formula; space group; case; theory; remark; isotropic ⁵⁵Mn HFC a_iso [MHz]; ⁵⁵Mn dipolar HFC constant (A∥ − A_iso)/2 [MHz]
wurtzite AlN; -; Mn_Al, charge +2, spin 1, about C3v symmetry, nucleus: Mn with 4 N at 1.80 to 1.81 Å, part of the defect and with the most spin; r2SCAN on HSE06 geometries; "transition-metal guests' couplings missed their lab check; the orbital term is left out, and may be large"; -59.4; 8.86
cubic Y2O3; Ia-3; Mn on Y's site, charge -1, spin 5/2, on the Y site with 6 O at a mean 2.28 Å, about S6 symmetry, nucleus: Mn with 6 O at 2.30 Å, part of the defect and with the most spin; HSE06; "transition-metal guests' couplings missed their lab check; the orbital term is left out, and may be large"; -160; -1.57
argutite (GeO2); -; Mn_Ge, charge -1, spin 2, about D2h symmetry, nucleus: Mn with 6 O at 1.92 to 2.04 Å, part of the defect and with the most spin; HSE06; "transition-metal guests' couplings missed their lab check; the orbital term is left out, and may be large"; -134; 34.3
Si-I; -; (Ga_Si + Mn_i) complex, charge +1, spin 5/2, about C3v symmetry, nucleus: Mn with 1 Ga at 2.47 Å and 9 Si at 2.52 to 2.82 Å, part of the defect and with the most spin; PBEsol on HSE06 geometries; "transition-metal guests' couplings missed their lab check; the orbital term is left out, and may be large"; -66.4; -1.96
wurtzite GaN; -; (Mn_Ga + Zn_Ga) complex, charge +1, spin 1, about Cs symmetry, nucleus: Mn with 4 N at 1.75 to 1.83 Å, part of the defect and with the most spin; PBEsol on HSE06 geometries; "transition-metal guests' couplings missed their lab check; the orbital term is left out, and may be large"; -84.3; -13.2
cubic diamond (C); -; Mn on C's site, charge 0, spin 1/2, about D2d symmetry, nucleus: Mn with 12 C at 1.76 to 2.57 Å, part of the defect and with the most spin; PBEsol on HSE06 geometries; "transition-metal guests' couplings missed their lab check; the orbital term is left out, and may be large"; -43.1; 124
zinc-blende SiC; -; Mn_Si, 3C polytype, charge -2, spin 5/2, about Td symmetry, nucleus: Mn with 4 C at 2.06 Å, part of the defect and with the most spin; DD-PBE0 on HSE06 geometries; "transition-metal guests' couplings missed their lab check; the orbital term is left out, and may be large"; -66.6; 0.00
zinc-blende GaAs; -; Mn_Ga, charge -1, spin 5/2, about Td symmetry, nucleus: Mn with 4 As at 2.51 Å, part of the defect and with the most spin; r2SCAN on HSE06 geometries; "transition-metal guests' couplings missed their lab check; the orbital term is left out, and may be large"; -20.7; 0.00